{"formula": "ZrO2 (polar orthorhombic, Pca2_1) with Sc on 6.25% of cation sites and O-site vacancies of which 1.56% of O sites are compensating and 3.12% uncompensated", "case": "σ = 0, Zr30Sc2O61 SQS (one configuration), monodomain, direction 1 = longest axis, direction 3 = +P defined from the fluorite structure", "xc": "r2SCAN", "remark": "not checked against measurements", "elastic constant C44 [GPa]": 77, "elastic constant C55 [GPa]": 73, "elastic constant C66 [GPa]": 104}
{"formula": "polar orthorhombic (Pca21) HfO2 with Mg on 3.12% of the cation sites and compensating vacancies on 1.56% of the O sites", "case": "(001) film at 0% biaxial strain, one quasi-random Hf31MgO63 cell, single domain, axis 1 the long one and 3 along the polarization as counted from fluorite", "xc": "PBEsol", "remark": "not checked against measurements", "elastic constant C44 [GPa]": 85, "elastic constant C55 [GPa]": 84, "elastic constant C66 [GPa]": 122}
{"formula": "polar orthorhombic (Pca21) ZrO2 with Lu on 6.25% of the cation sites and compensating vacancies on 1.56% of the O sites", "case": "film orientation (001), biaxial strain +2%, alloy model: one Zr30Lu2O63 SQS, domain state: single, tensor axes: 1 = long axis, 3 = P direction from the fluorite reference", "xc": "r2SCAN+rVV10", "remark": "not checked against measurements", "elastic constant C44 [GPa]": 77, "elastic constant C55 [GPa]": 62, "elastic constant C66 [GPa]": 92}
{"formula": "polar orthorhombic (Pca21) ZrO2 with V on 12.5% of the cation sites and N on 6.25% of the anion sites", "case": "σ = 0, Zr28V4O60N4 SQS (one configuration), monodomain, direction 1 = longest axis, direction 3 = +P defined from the fluorite structure", "xc": "r2SCAN", "remark": "not checked against measurements; the polar phase is strongly distorted; a more distorted form of the stress-free polar phase is lower", "elastic constant C44 [GPa]": 69, "elastic constant C55 [GPa]": 38, "elastic constant C66 [GPa]": 77}
{"formula": "polar orthorhombic (Pca21) ZrO2 with Dy on 18.8% of the cation sites and compensating vacancies on 4.69% of the O sites", "case": "σ = 0, Zr26Dy6O61 SQS (one configuration), monodomain, direction 1 = longest axis, direction 3 = +P defined from the fluorite structure", "xc": "r2SCAN", "remark": "not checked against measurements; the polar phase is strongly distorted; a more distorted form of the stress-free polar phase is lower", "elastic constant C44 [GPa]": 64, "elastic constant C55 [GPa]": 53, "elastic constant C66 [GPa]": 73}
{"formula": "polar orthorhombic (Pca21) Hf0.5Zr0.5O2 with Lu on 6.25% of the cation sites and compensating vacancies on 1.56% of the O sites", "case": "film orientation (111), biaxial strain -2%, alloy model: one Hf15Zr15Lu2O63 SQS, domain state: single, tensor axes: 1 = long axis, 3 = P direction from the fluorite reference", "xc": "r2SCAN", "remark": "not checked against measurements", "elastic constant C44 [GPa]": 87, "elastic constant C55 [GPa]": 86, "elastic constant C66 [GPa]": 123}
{"formula": "Pca2₁ ZrO2 with La on 6.25% and Nb on 6.25% of the cation sites", "case": "σ = 0, Zr28La2Nb2O64 SQS (one configuration), monodomain, direction 1 = longest axis, direction 3 = +P defined from the fluorite structure", "xc": "r2SCAN", "remark": "not checked against measurements", "elastic constant C44 [GPa]": 79, "elastic constant C55 [GPa]": 72, "elastic constant C66 [GPa]": 107}
{"formula": "Pca2₁ ZrO2 with La on 6.25% and Ta on 6.25% of the cation sites", "case": "film orientation (001), biaxial strain 0%, alloy model: one Zr28La2Ta2O64 SQS, domain state: single, tensor axes: 1 = long axis, 3 = P direction from the fluorite reference", "xc": "r2SCAN", "remark": "not checked against measurements", "elastic constant C44 [GPa]": 81, "elastic constant C55 [GPa]": 73, "elastic constant C66 [GPa]": 110}
{"formula": "La,Si-codoped polar orthorhombic (Pca2_1) ZrO2 with La on 12.5% and Si on 6.25% of the cation sites and compensating vacancies on 3.12% of the O sites", "case": "σ = 0, Zr26La4Si2O62 SQS (one configuration), monodomain, direction 1 = longest axis, direction 3 = +P defined from the fluorite structure", "xc": "LDA", "remark": "not checked against measurements; the polar phase is strongly distorted", "elastic constant C44 [GPa]": 60, "elastic constant C55 [GPa]": 49, "elastic constant C66 [GPa]": 75}
{"formula": "polar orthorhombic (Pca21) HfO2 with Gd on 12.5% of the cation sites and compensating vacancies on 3.12% of the O sites", "case": "film orientation (111), biaxial strain +2%, alloy model: one Hf28Gd4O62 SQS, domain state: single, tensor axes: 1 = long axis, 3 = P direction from the fluorite reference", "xc": "r2SCAN+rVV10", "remark": "not checked against measurements", "elastic constant C44 [GPa]": 60, "elastic constant C55 [GPa]": 49, "elastic constant C66 [GPa]": 79}
{"formula": "polar orthorhombic (Pca21) HfO2 with Ba on 3.12% of the cation sites and compensating vacancies on 1.56% of the O sites", "case": "film orientation (001), biaxial strain -1%, alloy model: one Hf31BaO63 SQS, domain state: single, tensor axes: 1 = long axis, 3 = P direction from the fluorite reference", "xc": "PBEsol", "remark": "not checked against measurements", "elastic constant C44 [GPa]": 90, "elastic constant C55 [GPa]": 91, "elastic constant C66 [GPa]": 127}
{"formula": "polar orthorhombic (Pca21) ZrO2 with Y on 6.25% of the cation sites and compensating vacancies on 1.56% of the O sites", "case": "film orientation (111), biaxial strain 0%, alloy model: one Zr30Y2O63 SQS, domain state: single, tensor axes: 1 = long axis, 3 = P direction from the fluorite reference", "xc": "LDA", "remark": "not checked against measurements", "elastic constant C44 [GPa]": 80, "elastic constant C55 [GPa]": 80, "elastic constant C66 [GPa]": 114}
{"formula": "polar orthorhombic (Pca21) Hf0.5Zr0.5O2 with Gd on 6.25% of the cation sites and compensating vacancies on 1.56% of the O sites", "case": "(111) film at 0% biaxial strain, one quasi-random Hf15Zr15Gd2O63 cell, single domain, axis 1 the long one and 3 along the polarization as counted from fluorite", "xc": "r2SCAN", "remark": "not checked against measurements", "elastic constant C44 [GPa]": 85, "elastic constant C55 [GPa]": 76, "elastic constant C66 [GPa]": 112}
{"formula": "Gd,Ce-codoped polar orthorhombic (Pca2_1) ZrO2 with Gd on 6.25% and Ce on 3.12% of the cation sites and compensating vacancies on 1.56% of the O sites", "case": "σ = 0, Zr29Gd2CeO63 SQS (one configuration), monodomain, direction 1 = longest axis, direction 3 = +P defined from the fluorite structure", "xc": "PBEsol", "remark": "not checked against measurements", "elastic constant C44 [GPa]": 73, "elastic constant C55 [GPa]": 70, "elastic constant C66 [GPa]": 100}
{"formula": "polar orthorhombic (Pca21) Hf0.5Zr0.5O2 with La on 6.25% of the cation sites and compensating vacancies on 1.56% of the O sites", "case": "(001) film at 0% biaxial strain, one quasi-random Hf15Zr15La2O63 cell, single domain, axis 1 the long one and 3 along the polarization as counted from fluorite", "xc": "PBEsol", "remark": "not checked against measurements", "elastic constant C44 [GPa]": 81, "elastic constant C55 [GPa]": 76, "elastic constant C66 [GPa]": 108}
{"formula": "Pca2₁ ZrO2 with Sc on 6.25% and Mo on 3.12% of the cation sites", "case": "σ = 0, Zr29Sc2MoO64 SQS (one configuration), monodomain, direction 1 = longest axis, direction 3 = +P defined from the fluorite structure", "xc": "LDA", "remark": "not checked against measurements", "elastic constant C44 [GPa]": 84, "elastic constant C55 [GPa]": 89, "elastic constant C66 [GPa]": 126}